DFT results

We ran DFT-HSE06 on H_i near the SiO2/4H-SiC interface, polar (0001) and (000-1) faces (0.3 Å into the amorphous SiO2 from interface 2, the C face, (000-1), of 4H-SiC against SiO2, bonded to 1 C + 1 Si at charge +1, bonded to 1 Si at charge -1, Fermi level at the VBM of 4H-SiC, against H2 molecules) (remark: one site in one model; not checked against measurements) and found that its defect formation energy in charge state +1 is 0.28 eV and its defect formation energy in charge state 0 is 1.93 eV. When a cluster of 2 Ir atoms on a WSe2 monolayer (unreacted with the surface) is calculated with HSE06+D3(BJ)//r2SCAN+rVV10 (remark: the same calculation in r2SCAN+rVV10 missed its lab check; rests on an intact structure that is metastable against reacting with the surface; its magnetic state differs between methods; the flat form isn't level), the energy of the heaped or upright form less the flat-lying form is -0.06 eV. When tmeda adsorbed on Co/Si-terminated CoSi(100) (tmeda: tetramethylethylenediamine) is calculated with r2SCAN+rVV10//rev-vdW-DF2 (remark: the same calculation in rev-vdW-DF2 missed its lab check on binding energies; the slab's lower magnetic state isn't used), the adsorption free energy in the harmonic approximation at 200 °C and 10 Pa is -0.69 eV, the adsorption free energy in the harmonic approximation at 300 °C and 10 Pa is -0.38 eV and the adsorption free energy in the harmonic approximation at 400 °C and 10 Pa is -0.07 eV. When the gas-phase abstraction NbH3Cp2 + OH → NbH2Cp2 + H2O is calculated with ωB97M-V//ωB97X-D3(BJ) (remark: this method missed its lab check on transition metals' reaction enthalpies), the enthalpy change of the reaction at 298 K is -240.8 kJ/mol, the reaction free energy ΔG at 100 °C and 1 bar is -246.0 kJ/mol, the reaction free energy ΔG at 200 °C and 1 bar is -247.1 kJ/mol, the reaction free energy ΔG at 300 °C and 1 bar is -248.2 kJ/mol and the reaction free energy ΔG at 400 °C and 1 bar is -249.2 kJ/mol. When perovskite BaTiO3 ((001) film at +1% biaxial strain, space group Amm2) is calculated with r2SCAN+rVV10 (remark: not checked against measurements), the Ti-site ECoN is 5.1, the maximum atomic displacement of Ti relative to its ideal position is 0.20 Å and the maximum atomic displacement of O relative to its ideal position is 0.04 Å. When the decomposition of adsorbed cyclo[CH2CH2CHCHCH] to adsorbed cyclopentadiene and adsorbed H on Mo(111) is calculated with RPBE//rev-vdW-DF2, the activation barrier relative to the adsorbed reactant is 0.24 eV. When Sr_Hf–V_O pair at the 180° (010) DW in polar o-phase Hf0.5Zr0.5O2 (Pca2_1) (with the tetragonal pattern reversed and the polar layers in register, which is locally Pbca, cations ordered in planes that alternate along c, charge 0, defect at (0, 0, 0) and (0.25, -0.25, -0.25) of the non-polar parent's cell, 3-fold O site, one defect per 53 Å² of wall, wall moving with oxygen crossing the cation plane) is calculated with HSE06 on r2SCAN+rVV10 geometries (remark: not checked against measurements), the domain-wall motion barrier without the defect, for the same wall area is 0.849 eV. We ran TASK on near-interfacial V_O in an amorphous Al2O3/InGa3Zn2O8 bilayer, both layers amorphous (1.6 Å into the amorphous InGa3Zn2O8 from interface 2, at a site bonded to 1 Ga + 2 Zn) (remark: one site in one model; shallow levels aren't counted; includes a wider rearrangement of the stack; a lower structure may be missing) and found that its stable charge state at the a-InGa3Zn2O8 VBM is 2 e and its stable defect charge for the Fermi level at the bottom of the conduction band of amorphous InGa3Zn2O8 is 0.00 e. We ran rev-vdW-DF2 on Nb2F5 (No. 229) (remark: has imaginary modes; open d shells are described poorly without a U) and found that its nearest-neighbour F-F distance is 2.894 Å, its shortest F-Nb interatomic distance is 2.070 Å and its nearest-neighbour Nb-Nb distance is 2.797 Å. When gaseous SiMeI3 (name: triiodo(methyl)silane) is calculated with ωB97M-V without VV10//ωB97X-D3(BJ), the permanent electric dipole moment is 1.51 D. We ran LAK on r2SCAN geometries on an In atom (bonded to 5 O; 3.20 Å from the defect) at an O vacancy holding two H (charge 0; as two H on metals; the missing O was bonded to 1 Ga and 3 Zn; nearest metals Zn at 1.7 Å, Zn at 1.9 Å, Zn at 2.5 Å, Ga at 3.1 Å and In at 3.4 Å) in amorphous InGaZnO4 (remark: such values missed their lab check, which had only other elements; a learned potential made the glass) and found that its ¹¹⁵In quadrupole coupling C_Q (eQV_zz/h) is -90 MHz. When the dissociation of adsorbed Ti(NH2)Br2 into adsorbed Ti(NH)Br2 and H on the N/Ti-terminated TiN(100) surface is calculated with harmonic transition-state theory on r2SCAN+rVV10//rev-vdW-DF2 (remark: the same calculation in rev-vdW-DF2 missed its lab check on barriers), the log₁₀ of the forward rate constant k_f (s⁻¹) at 200 °C is 3.6, the log₁₀ of the forward rate constant k_f (s⁻¹) at 300 °C is 5.2, the log₁₀ of the forward rate constant k_f (s⁻¹) at 400 °C is 6.3 and the log10 of the reverse rate coefficient in s⁻¹ per surface site at 300 °C, for unit coverages of the reacting species is 5.8. We ran DFT-r2SCAN on O vacancy near the amorphous SiO2/amorphous InGaZnO4 interface (model 2) (0.5 Å into the amorphous InGaZnO4 from interface 2, at a site bonded to 2 In + 1 Si, Fermi level at the VBM of amorphous InGaZnO4, against O2 molecules) (remark: one site in one model; the defect moves or rebonds away from this site; not converged with the cell's size; a lower structure may be missing; not checked against measurements) and found that its defect formation energy in charge state +2 is 0.49 eV. We ran DFT-r2SCAN on an In atom (bonded to 5 O; 3.92 Å from the defect) at an O vacancy holding two H (charge 0; as two H on metals; the missing O was bonded to 2 In and 2 Ga; nearest metals Ga at 2.1 Å, In at 2.1 Å, Ga at 2.2 Å, In at 2.5 Å and Ga at 3.3 Å) in non-crystalline In-Ga oxide of metal composition In:Ga = 3:1 (remark: not checked against measurements; a learned potential made the glass; with the core hole its sign may differ) and found that its initial-state contribution to the In 1s binding energy shift from the average over In atoms in the defect-free film is 0.15 eV and its initial-state ΔBE(In 1s) vs. the same atom without the defect is -0.05 eV. When gaseous SiH(OSiH3) (name: hydrido(siloxo)silicon) is calculated with ωB97M-V//ωB97X-D3(BJ), the ground-state multiplicity is 1. We ran transition-state theory on optB88-vdW//r2SCAN+rVV10 on WCl5 adsorbed on a full inhibitor layer of butanethiol (bound by BuSH → C4H9* + S* + ½ H2; 2.7 per nm²) on bare W(110) (1.48 nm² cell, gas at 10 Pa) (remark: not checked against measurements; it binds more strongly between the inhibitors; the adsorbed precursor is ionized, so this holds only at about one per cell; with estimated vibrations) and found that its log10 θ_eq of the intact molecule at 400 °C, neglecting reactions is -2.6. When the reaction TiH(N(CH3)2)2Cl* + H* → Ti(N(CH3)2)2Cl* + H2* on Al-terminated Al3Ti(110) is calculated with optB88-vdW//rev-vdW-DF2 (remark: the same calculation in rev-vdW-DF2 missed its lab check; the saddle is only one stage's, and another may be higher; DFT didn't follow the whole path), the activation energy relative to the separately adsorbed reactants is 0.82 eV. When Sn_Si at the (111) extrinsic stacking fault in Si (No. 227) (charge 0, relative to its site in the bulk) is calculated with HSE06 on r2SCAN geometries (VASP) (remark: not checked against measurements), the site energy ΔE in a cubic (ABC) stacking environment, 1.2 Å from the central plane of the planar defect is -0.010 eV, the E_seg (hexagonal stacking, 2.0 Å from the fault midplane) is -0.048 eV and the E_seg (hexagonal stacking, 4.3 Å from the fault midplane) is -0.049 eV. We ran optB88-vdW//r2SCAN+rVV10 on the reaction [CH3S]* + Hf(NMe2)4 → NMe2* + [CH3S]Hf(NMe2)3 (Hf(NMe2)4 = tetrakis(dimethylamido)hafnium) at a full inhibitor layer of methanethiol (bound by MeSH + OH* → CH3S* + H2O; 3.3 per nm²), less one molecule per cell, on amorphous HfO2 with 6.7 OH/nm² (1.19 nm² cell) (remark: not checked against measurements; in the adsorbed product the ligand only bridges to the surface; one patch of a glass that a learned potential made) and found that its reaction energy from the separated reactants to the adsorbed products is -1.14 eV. We ran optB88-vdW//rev-vdW-DF2 on the reaction AlCpCl2* → AlCpCl* + Cl* on Al/Co-terminated CoAl(110) (remark: the same calculation in rev-vdW-DF2 missed its lab check) and found that its activation barrier relative to the adsorbed reactant is 0.10 eV and its apparent activation barrier, referenced to the gas-phase reactant is -2.90 eV. We ran PBEsol (partly with r2SCAN force constants) + T-matrix and Boltzmann transport on Be at the Zn position in ZnSe (neutral) (remark: the same calculation in r2SCAN missed its lab check; a lower structure may have been missed; this charge state may not be the stable one) and found that its 300 K lattice thermal conductivity at a defect density of 1E17 cm-3 is 18.2 W/(m·K), its lattice thermal conductivity at 300 K for a defect concentration of 1 × 10¹⁸ cm⁻³ is 18.1 W/(m·K), its κ_L at 300 K with 1 × 10¹⁹ defects/cm³ is 17.8 W/(m·K), its phononic thermal conductivity at 300 K with 1 × 10²⁰ defects per cubic centimeter is 15.8 W/(m·K) and its lattice thermal conductivity κ_L (300 K, 1e21 defects/cm³) is 9.66 W/(m·K). We ran r2SCAN+rVV10 on the reaction HfCl4 → HfCl3* + Cl* at a full inhibitor layer of N,N-dimethylaniline (bound by PhNMe2 → C8H10N* + ½ H2; 1.9 per nm²), less one molecule per cell, on bare ruthenium(0001) (1.57 nm² cell) (remark: not checked against measurements) and found that its reaction energy from the separated reactants to the adsorbed products is -3.25 eV. When Cr at the Si position in 4H-SiC (4H polytype, charge +1, spin 1/2, on the hexagonal site of Si, about C1 symmetry, nucleus: Si with 4 C at 1.87 to 1.91 Å, 3.1 Å from the atom with the most spin, the higher in isotropic coupling's size of 2 such) is calculated with r2SCAN on HSE06 geometries, the ∫(ρ↑ − ρ↓) dV over the atom's Voronoi cell is 0.009 electrons. We ran CCSD(T)//ωB97X-D3(BJ) on gaseous ZrO (name: zirconium monoxide) (remark: not checked against measurements) and found that its E(neutral) − E(anion) at the anion's equilibrium geometry is 1.22 eV.